Calculated properties

crystal  system  theory  remark  energy relative to the polar form [meV per 5-atom cell]
an α-In2Se3-type monolayer of Ga2Se3  at -2% biaxial strain, in a form that is polar, but stacked as AbBaC, on the polar form's lattice  PBEsol  not checked against measurements; the gap closes away from the polar form, so it's sensitive to the k-mesh  16.53
an α-In2Se3-type monolayer of Ga2S3  in a form with sixfold metals and the middle anion centred (AbCaB), on its own relaxed lattice  PBEsol  not checked against measurements  294.95
In<sub>2</sub>S<sub>3</sub> monolayer in the α-In<sub>2</sub>Se<sub>3</sub> structural family  at -1% biaxial strain, in a form with sixfold metals and the middle anion centred (AbCaB), on the polar form's lattice  PBEsol  not checked against measurements  -23.13
α-In<sub>2</sub>Se<sub>3</sub> monolayer  at -4% biaxial strain, in a form with sixfold metals and the middle anion moved along a lattice vector, on the polar form's lattice  r2SCAN+rVV10  not checked against measurements  -91.78